Relaxed structures from a DFT study of the reaction H* + H* → H2(g) (recombinative desorption) at two neighbouring rebonded atoms at a step's foot (Si-H and Ge-H) on otherwise Cl-covered Si(001)-2×1 with rebonded SB steps

They can include metastable forms and reference structures, such as a clean host or a free molecule. Learned potentials proposed many of the starting structures, and made any amorphous part.

A slab (Cl26GeH66Si203), relaxed in r2SCAN+rVV10 with the first 128 atoms held:
296
Lattice="15.3748 0 0 0 30.7495 0 0 0 22.5" pbc="T T F"
H 1.922 0.789 6
H 5.766 0.789 6
H 9.609 0.789 6
H 13.453 0.789 6
H 1.922 3.055 6
H 5.766 3.055 6
H 9.609 3.055 6
H 13.453 3.055 6
H 1.922 4.633 6
H 5.766 4.633 6
H 9.609 4.633 6
H 13.453 4.633 6
H 1.922 6.899 6
H 5.766 6.899 6
H 9.609 6.899 6
H 13.453 6.899 6
H 1.922 8.476 6
H 5.766 8.476 6
H 9.609 8.476 6
H 13.453 8.476 6
H 1.922 10.742 6
H 5.766 10.742 6
H 9.609 10.742 6
H 13.453 10.742 6
H 1.922 12.32 6
H 5.766 12.32 6
H 9.609 12.32 6
H 13.453 12.32 6
H 1.922 14.586 6
H 5.766 14.586 6
H 9.609 14.586 6
H 13.453 14.586 6
H 1.922 16.164 6
H 5.766 16.164 6
H 9.609 16.164 6
H 13.453 16.164 6
H 1.922 18.43 6
H 5.766 18.43 6
H 9.609 18.43 6
H 13.453 18.43 6
H 1.922 20.007 6
H 5.766 20.007 6
H 9.609 20.007 6
H 13.453 20.007 6
H 1.922 22.273 6
H 5.766 22.273 6
H 9.609 22.273 6
H 13.453 22.273 6
H 1.922 23.851 6
H 5.766 23.851 6
H 9.609 23.851 6
H 13.453 23.851 6
H 1.922 26.117 6
H 5.766 26.117 6
H 9.609 26.117 6
H 13.453 26.117 6
H 1.922 27.695 6
H 5.766 27.695 6
H 9.609 27.695 6
H 13.453 27.695 6
H 1.922 29.961 6
H 5.766 29.961 6
H 9.609 29.961 6
H 13.453 29.961 6
Si 1.922 1.922 6.968
Si 5.766 1.922 6.968
Si 9.609 1.922 6.968
Si 13.453 1.922 6.968
Si 1.922 5.766 6.968
Si 5.766 5.766 6.968
Si 9.609 5.766 6.968
Si 13.453 5.766 6.968
Si 1.922 9.609 6.968
Si 5.766 9.609 6.968
Si 9.609 9.609 6.968
Si 13.453 9.609 6.968
Si 1.922 13.453 6.968
Si 5.766 13.453 6.968
Si 9.609 13.453 6.968
Si 13.453 13.453 6.968
Si 1.922 17.297 6.968
Si 5.766 17.297 6.968
Si 9.609 17.297 6.968
Si 13.453 17.297 6.968
Si 1.922 21.14 6.968
Si 5.766 21.14 6.968
Si 9.609 21.14 6.968
Si 13.453 21.14 6.968
Si 1.922 24.984 6.968
Si 5.766 24.984 6.968
Si 9.609 24.984 6.968
Si 13.453 24.984 6.968
Si 1.922 28.828 6.968
Si 5.766 28.828 6.968
Si 9.609 28.828 6.968
Si 13.453 28.828 6.968
Si 0 1.922 8.327
Si 3.844 1.922 8.327
Si 7.687 1.922 8.327
Si 11.531 1.922 8.327
Si 0 5.766 8.327
Si 3.844 5.766 8.327
Si 7.687 5.766 8.327
Si 11.531 5.766 8.327
Si 0 9.609 8.327
Si 3.844 9.609 8.327
Si 7.687 9.609 8.327
Si 11.531 9.609 8.327
Si 0 13.453 8.327
Si 3.844 13.453 8.327
Si 7.687 13.453 8.327
Si 11.531 13.453 8.327
Si 0 17.297 8.327
Si 3.844 17.297 8.327
Si 7.687 17.297 8.327
Si 11.531 17.297 8.327
Si 0 21.14 8.327
Si 3.844 21.14 8.327
Si 7.687 21.14 8.327
Si 11.531 21.14 8.327
Si 0 24.984 8.327
Si 3.844 24.984 8.327
Si 7.687 24.984 8.327
Si 11.531 24.984 8.327
Si 0 28.828 8.327
Si 3.844 28.828 8.327
Si 7.687 28.828 8.327
Si 11.531 28.828 8.327
Si 0 3.843 9.632
Si 3.844 3.844 9.632
Si 7.687 3.843 9.632
Si 11.531 3.843 9.632
Si 3.859 11.528 9.619
Si 7.673 11.529 9.619
Si 11.547 11.527 9.621
Si 15.359 11.529 9.62
Si 3.86 26.909 9.619
Si 7.671 26.909 9.619
Si 11.547 26.909 9.619
Si 15.358 26.909 9.619
Si 3.869 15.381 9.669
Si 7.663 15.381 9.669
Si 11.555 15.38 9.67
Si 15.35 15.381 9.669
Si 3.876 19.218 9.708
Si 7.655 19.218 9.708
Si 11.563 19.218 9.708
Si 15.342 19.218 9.708
Si 3.868 23.056 9.669
Si 7.663 23.056 9.669
Si 11.555 23.056 9.669
Si 15.35 23.056 9.669
Si 0 7.719 9.788
Si 3.847 7.72 9.789
Si 7.685 7.719 9.788
Si 11.532 7.721 9.791
Si 3.846 30.718 9.789
Si 7.686 30.718 9.789
Si 11.533 30.718 9.789
Si 15.373 30.718 9.789
Si 1.922 11.513 10.887
Si 9.609 11.51 10.887
Si 1.922 26.921 10.885
Si 9.609 26.921 10.885
Si 1.922 3.843 10.953
Si 5.765 3.843 10.953
Si 9.609 3.842 10.952
Si 13.453 3.842 10.953
Si 5.764 11.586 10.955
Si 13.455 11.583 10.958
Si 1.922 15.389 10.953
Si 9.609 15.385 10.955
Si 1.921 19.218 11.003
Si 9.609 19.218 11.002
Si 1.922 23.047 10.954
Si 9.609 23.047 10.954
Si 5.765 26.85 10.957
Si 13.453 26.85 10.957
Si 5.766 15.428 11.071
Si 13.453 15.427 11.071
Si 5.765 23.007 11.071
Si 13.453 23.007 11.071
Si 1.923 7.767 11.225
Si 5.766 7.788 11.235
Si 9.606 7.772 11.227
Si 13.456 7.784 11.233
Si 5.765 19.218 11.167
Si 13.453 19.218 11.167
Si 1.922 30.669 11.224
Si 5.766 30.652 11.234
Si 9.609 30.67 11.225
Si 13.453 30.652 11.234
Si 1.923 13.417 12.185
Si 9.61 13.413 12.187
Si 1.922 25.019 12.186
Si 9.609 25.019 12.186
Si 5.767 13.473 12.34
Si 13.454 13.472 12.342
Si 1.921 17.275 12.308
Si 9.608 17.275 12.307
Si 1.921 21.16 12.308
Si 9.609 21.16 12.308
Si 5.765 24.962 12.341
Si 13.453 24.962 12.342
Si 1.922 1.99 12.424
Si 5.766 1.985 12.422
Si 9.609 1.991 12.425
Si 13.453 1.985 12.423
Si 1.922 5.695 12.423
Si 5.765 5.703 12.42
Si 9.609 5.697 12.419
Si 13.455 5.701 12.419
Si 1.928 9.843 12.53
Si 9.585 9.849 12.528
Si 5.771 9.879 12.548
Si 13.469 9.87 12.544
Si 5.765 17.274 12.546
Si 13.452 17.273 12.547
Si 5.765 21.162 12.547
Si 13.452 21.162 12.547
Si 1.922 28.591 12.524
Si 5.765 28.563 12.547
Si 9.609 28.591 12.524
Si 13.453 28.562 12.547
Si -0.001 2.629 13.632
Si 3.845 2.629 13.632
Si 7.686 2.631 13.632
Si 11.533 2.631 13.632
Si -0.001 5.055 13.63
Si 3.845 5.055 13.631
Si 7.686 5.057 13.626
Si 11.532 5.057 13.625
Si 0.054 13.13 13.581
Si 3.793 13.132 13.58
Si 7.739 13.121 13.582
Si 11.48 13.147 13.586
Si 0.052 25.305 13.583
Si 3.791 25.305 13.582
Si 7.739 25.305 13.582
Si 11.479 25.306 13.583
Si 0.025 10.626 13.731
Si 3.832 10.629 13.73
Si 0.019 27.808 13.735
Si 3.824 27.809 13.735
Si 7.706 27.808 13.735
Si 11.512 27.809 13.735
Si 7.698 10.624 13.75
Ge 11.511 10.611 13.786
Si 0.104 17.179 13.8
Si 3.739 17.18 13.8
Si 7.79 17.179 13.8
Si 11.425 17.185 13.8
Si 0.104 21.256 13.801
Si 3.739 21.256 13.801
Si 7.791 21.256 13.8
Si 11.426 21.258 13.801
Si 0.702 15.064 14.903
Si 3.143 15.066 14.903
Si 8.386 15.063 14.899
Si 10.827 15.075 14.904
Si 0.701 23.371 14.904
Si 3.142 23.371 14.904
Si 8.388 23.371 14.904
Si 10.829 23.372 14.904
Si 0.705 19.217 14.977
Si 3.138 19.218 14.977
Si 8.391 19.218 14.977
Si 10.824 19.222 14.977
H 7.709 10.13 15.155
H 11.503 10.101 15.232
Cl 0 1.915 15.565
Cl 3.844 1.914 15.565
Cl 7.687 1.919 15.567
Cl 11.531 1.919 15.566
Cl 0 5.771 15.564
Cl 3.844 5.771 15.565
Cl 7.688 5.782 15.559
Cl 11.531 5.782 15.558
Cl 3.864 9.941 15.68
Cl 15.362 9.938 15.681
Cl 0.018 28.501 15.68
Cl 3.826 28.501 15.679
Cl 7.705 28.501 15.679
Cl 11.513 28.502 15.679
Cl 0.042 15.089 16.857
Cl 3.801 15.09 16.857
Cl 7.726 15.09 16.855
Cl 11.481 15.101 16.861
Cl 0.035 19.217 16.927
Cl 3.808 19.218 16.927
Cl 7.72 19.217 16.927
Cl 11.494 19.22 16.927
Cl 0.042 23.346 16.858
Cl 3.801 23.346 16.858
Cl 7.729 23.346 16.858
Cl 11.487 23.347 16.858
